Ir(acac)(CO)₂* → Ir(acac)(CO)* + CO* on Ir(211) with 5.5 H per nm² preadsorbed, 1.82 nm² cell, acac: acetylacetonate
functional: harmonic transition-state theory on r2SCAN+rVV10//rev-vdW-DF2
remark: the same calculation in rev-vdW-DF2 missed its lab check on clean surfaces' barriers; an adsorbed state may be short-lived; may be too fast, as any rise to the separated fragments isn't counted
log₁₀ of the forward rate constant kf (s⁻¹) at 200 °C: 12.6
log₁₀ of the forward rate constant kf (s⁻¹) at 300 °C: 12.6
log₁₀ of the forward rate constant kf (s⁻¹) at 400 °C: 12.6

reaction Ru(Me-amd)2(CO)2* → Ru(Me-amd)2(CO)* + CO* on Ru(0001) precovered with 5.0 H per nm², 1.59 nm² cell, Me-amd: N,N'-dimethylacetamidinate
functional: harmonic transition-state theory on rev-vdW-DF2
remark: this method missed its lab check on clean surfaces' barriers; the search may have missed a lower arrangement of the layer; may be too fast, as any rise to the separated fragments isn't counted
log₁₀ of the forward rate constant kf (s⁻¹) at 200 °C: 10.9
log₁₀ of the forward rate constant kf (s⁻¹) at 300 °C: 11.4
log₁₀ of the forward rate constant kf (s⁻¹) at 400 °C: 11.7

the reaction Ni(iPr-amd)* → Ni* + iPr-amd* on Al-terminated NiAl(100), iPr-amd: N,N'-diisopropylacetamidinate
functional: harmonic transition-state theory on optB88-vdW//rev-vdW-DF2
remark: the same calculation in rev-vdW-DF2 missed its lab check on barriers; no saddle was found on the path
log₁₀ of the forward rate constant kf (s⁻¹) at 200 °C: 6.1
log₁₀ of the forward rate constant kf (s⁻¹) at 300 °C: 7.5
log₁₀ of the forward rate constant kf (s⁻¹) at 400 °C: 8.5
lg(k_rev/s⁻¹) at 300 °C, site-normalised, unit coverages: 3.7

reaction Ni(EtCp)2* → Ni(cyclo[C(CHCH3)CHCHCHCH])(EtCp)* + H* on Ni/Si-terminated NiSi(111) precovered with 3.9 CH3 per nm², 1.54 nm² surface supercell
functional: harmonic transition-state theory on optB88-vdW//rev-vdW-DF2
remark: the same calculation in rev-vdW-DF2 missed its lab check on clean surfaces' barriers; may be too fast, as any rise to the separated fragments isn't counted
log₁₀ of the forward rate constant kf (s⁻¹) at 200 °C: 4.7
log₁₀ of the forward rate constant kf (s⁻¹) at 300 °C: 6.2
log₁₀ of the forward rate constant kf (s⁻¹) at 400 °C: 7.3